Calculated properties

NbRuO4 (space group Cmmm) by DFT (LDA) => lattice parameter along the a axis 6.444 Å, b-axis length 6.542 Å, c 3.077 Å, mass density 6.604 g/cc, mean NN distance 1.981 Å, shortest Ru–X distance (X in the first shell) 1.976 Å
FeBaSTe (space group Pmm2) by DFT (PBEsol) => total magnetic moment per atom 0.70 μB per atom
GeSi4C5 (space group I-4) by PBE0@PBE => theoretical VBM–CBM gap 2.96 eV
HfMoS4 (space group P-6m2), -0.5% biaxial strain in the (0001) plane by PBE+D3(BJ) (remark: doubtful) => average DOS within approximately ±0.2 eV of the Fermi level 0.134 states/eV per atom
Si7Ge (space group P-43m), -2.4% biaxial strain in the (001) plane by DFT (r2SCAN) => mass density 2.827 g/cc, mean NN distance 2.339 Å, shortest Ge–X distance (X in the first shell) 2.366 Å, largest Ge–ligand distance in the first coordination shell 2.366 Å, perpendicular strain ε_⊥ along the (001) normal 1.739 %
HfZrO4 (space group P-4m2), -1% biaxial strain in the (001) plane by RPBE => volume per atom 11.5 Å³/atom
YbGeAsCl (space group R3m) by rev-vdW-DF2 => lattice parameter along the a axis 3.928 Å, c 22.67 Å, mass density 5.856 g/cc, mean NN distance 2.660 Å
CdAgN (space group P6_3/mmc), on the lattice of AgZnN by PBE+D3(BJ) => average DOS within approximately ±0.2 eV of the Fermi level 0.239 states/eV per atom